DFT results

At the r2SCAN level, NaCd4P3 (#166) shows a unit-cell edge length a of 4.346 angstrom, a c lattice constant of 33.45 angstrom, a density ρ of 5.149 g/cm^3, an average nearest-neighbour interatomic distance of 2.655 angstrom and a separation of the closest pair of atoms of 2.547 angstrom.